Computed values

thortveitite-type scandium pyrogermanate, substitutional Al on the Ge site by r2SCAN with HSE06 band edges (remark: further charges may be stable; The perfect crystal gains by a distortion that a defect or a carrier set off in another calculation, so it is probably unstable at 0 K, and these numbers are for the undistorted form) -> mean energy of the phonons coupled to electron capture by a center of charge 0 56 meV